First-principles data

At the GLLB-SC level, W₂Mo₂Se₃Te₅ (P3m1) (+2% [0001] uniaxial strain) shows a CBM effective mass of 0.44 m₀.

At the DFT-PBEsol level, Te₂P₂O₉ (Cc) shows a CBM effective mass of 2.32 m₀.